{"compound": "reidite (SiZrO4)", "space_group": "I41/a", "system": "at 3 GPa", "method": "DFT (PBEsol)", "enthalpy difference with respect to the P4̄m2 structure [meV per atom]": -485.6}
{"compound": "fergusonite yttrium orthoniobate", "system": "pressurized to 5 GPa", "method": "DFT (PBEsol)", "enthalpy difference with respect to the P4̄m2 structure [meV per atom]": -194.2}